| crystal | space group | system | method | d(H–N) at the defect [angstrom] | net integrated spin magnetization [μ_B] |
|---|---|---|---|---|---|
| wurtzite GaN | P6$_3$mc, #186 | Fe–H defect pair (Fe$_{\mathrm{Ga}}$–H$_{\mathrm{i}}$), defect charge 0, Cs point symmetry | r2SCAN | 1.030 | 4 |